First-principles data

Within PBEsol on HSE06 geometries, Mg on Al's site next to Y on Al's site in wurtzite AlN (P63mc) (charge +1, spin 1, about C1 symmetry, nucleus: Al with 4 N at 1.85 to 1.91 Å, 1.91 Å from the atom with the most spin) is found to have a quadrupole coupling eQVzz/h of ²⁷Al of 5.55 MHz and a net spin on the atom (in its Voronoi cell) of 0.002 electrons.
Substitutional carbon on the oxygen site paired with substitutional fluorine on the oxygen site in α-alumina (charge +1, spin 1, about C1 symmetry, nucleus: Al with 5 O at 1.82 to 2.09 Å and 1 C at 2.10 Å, 2.1 Å from the atom with the most spin) was studied in PBEsol on HSE06 geometries (remark: the ground state is unsure; the sign means little, as η is near 1), where its quadrupole coupling eQVzz/h of ²⁷Al equals -5.00 MHz.